low-density a-InGaZnO4 model with ρ = 5.24 g·cm⁻³, Ga atom (bonded to 4 O; 3.59 Å from the defect) at an O vacancy (charge 0; the missing O was bonded to 1 In, 1 Ga and 1 Zn; nearest metals Ga at 1.5 Å, Zn at 1.7 Å, In at 2.3 Å, Zn at 3.0 Å and Zn at 3.2 Å) by r²SCAN (remark: not checked against measurements; a learned potential made the glass; the structure isn't a minimum in HSE06; with the core hole its sign may differ) => initial-state Ga 1s core-level binding energy shift relative to the Ga average in the defect-free film -0.13 eV, initial-state Ga 1s core-level binding energy shift relative to the same atom in the defect-free structure 0.03 eV